Q: What does one-shot HSE06 on r2SCAN+rVV10 orbitals and geometries give for the 3-cation-layer free-standing (110) slab of α-PbO2-structured TiO2 (Pbcn) (hkl relative to a 4.5 Å × 5.5 Å × 4.9 Å cell, unpassivated) (remark: not checked against measurements; these methods wrongly put other TiO2 phases below rutile)?
A: The energy relative to the bulk rutile (P42/mnm) phase is 337.6 meV per cation and the energy of the crystal that it was cut from relative to the bulk rutile (P42/mnm) phase is -8.7 meV per cation.